Calculated properties

compound & system & method & remark & C-Ge distance at the transition state (a bond that the reaction forms) [Å] & Ga-C distance at the transition state (a bond that the reaction breaks) [Å] & lower bound on the transition state's imaginary frequency [cm-1] \\
\hline
otherwise clean Ge(001)-2×1 & reaction GaCH3* → Ga* + CH3* (decomposition of an adsorbed fragment; the group's CH3 moves to a surface Ge atom that is two bonds from its site) bridging the two atoms of one dimer (Ge and Ge), 2.56 nm² cell & r2SCAN+rVV10 & the surface rearranged as it relaxed & 2.55 & 2.15 & 202 \\